## 1T-IrTe2, along: 0 0 1
rev-vdW-DF2 results
ideal strength in tension: 3.6 GPa
elongation at peak tensile stress: 16 %